Calculated properties

short-circuited Pt(001)/PbTiO3(001)/Pt(001) capacitor with a tetragonal P4mm film, 17 cation planes thick, ending in PbO, fcc Pt strained to fit the film, abrupt single-domain model, with Ba in place of all the outermost cations at its top interface, polarized toward the top interface by r2SCAN+rVV10 (remark: the same calculation in HSE06 missed its lab check; carriers spilled into the film in r2SCAN+rVV10, so barriers and fields reflect a pinned band edge, not the interface) -> electron barrier (interface that the polarization points away from) 1.17 eV, electron barrier (interface that the polarization points toward) -0.07 eV, hole barrier (interface that the polarization points away from) 0.82 eV, hole barrier (interface that the polarization points toward) 2.06 eV
short-circuited Au(001)/wurtzite Al0.67Sc0.33N(0001)/Au(001) capacitor, 8 cation planes thick, ordered alloy with zigzag chains of the rarer cation, fcc Au strained to fit the film, abrupt single-domain model by r2SCAN+rVV10 (remark: the same calculation in HSE06 missed its lab check) -> electron barrier (interface that the polarization points away from) 2.02 eV, electron barrier (interface that the polarization points toward) 1.41 eV, hole barrier (interface that the polarization points away from) 1.07 eV, hole barrier (interface that the polarization points toward) 1.68 eV